r²SCAN predicts that SrMgZn3O5 [Cm] has an average distance between Mg and its 5 nearest neighbours of 2.143 Å and an average distance between Zn and its 5 nearest neighbours of 2.120 Å.